B₂S₅Tl₂ (Cmcm, No. 63) / r2SCAN+rVV10 / mean Bader basin volume (Tl) 30.5 Å³ / mean Bader basin volume (B) 4.3 Å³ / mean Bader basin volume (S) 28.6 Å³
Au₃Mg₅ (I4/mcm, No. 140) / r²SCAN / mean Bader basin volume (Mg) 7.3 Å³ / mean Bader basin volume (Au) 39.3 Å³
In₆Ir (P4/mmm, No. 123) / r²SCAN / mean Bader basin volume (Ir) 25.0 Å³ / mean Bader basin volume (In) 23.9 Å³
C₇H₉FO₂ (C2/c, No. 15) / r2SCAN+rVV10 / mean Bader basin volume (C) 9.6 Å³ / mean Bader basin volume (H) 5.9 Å³ / mean Bader basin volume (O) 15.5 Å³ / mean Bader basin volume (F) 14.3 Å³
Au₆Ba₂CuIn (C2/m, No. 12) / r²SCAN / mean Bader basin volume (Ba) 28.3 Å³ / mean Bader basin volume (Cu) 13.7 Å³ / mean Bader basin volume (Au) 27.6 Å³ / mean Bader basin volume (In) 20.1 Å³
O₁₂Te₃Tl₂U (R3̄m, No. 166) / r²SCAN / mean Bader basin volume (Tl) 34.8 Å³ / mean Bader basin volume (U) 15.6 Å³ / mean Bader basin volume (Te) 9.1 Å³ / mean Bader basin volume (O) 15.2 Å³
CaNiAsH2 (P63/mmc) / r²SCAN / mean Bader basin volume (Ca) 12.4 Å³ / mean Bader basin volume (Ni) 12.9 Å³ / mean Bader basin volume (As) 22.5 Å³ / mean Bader basin volume (H) 6.0 Å³
Ca₂GeNi₄Sb₃ (P4̄m2, No. 115) / r²SCAN / mean Bader basin volume (Ca) 13.8 Å³ / mean Bader basin volume (Ni) 15.8 Å³ / mean Bader basin volume (Ge) 19.8 Å³ / mean Bader basin volume (Sb) 25.5 Å³
Rh₆ZnZr₅ (Immm, No. 71) / r²SCAN / mean Bader basin volume (Zr) 13.1 Å³ / mean Bader basin volume (Rh) 20.8 Å³ / mean Bader basin volume (Zn) 13.6 Å³
BaP₂Pd₂ (P4/mmm, No. 123) / r²SCAN / mean Bader basin volume (Ba) 25.9 Å³ / mean Bader basin volume (Pd) 19.1 Å³ / mean Bader basin volume (P) 20.3 Å³
Ti6Pt5Zn (C2/m) / r²SCAN / mean Bader basin volume (Ti) 10.1 Å³ / mean Bader basin volume (Pt) 21.7 Å³ / mean Bader basin volume (Zn) 15.2 Å³
Ir₃Si₂ (P3̄m1, No. 164) / r²SCAN / mean Bader basin volume (Ir) 18.7 Å³ / mean Bader basin volume (Si) 7.2 Å³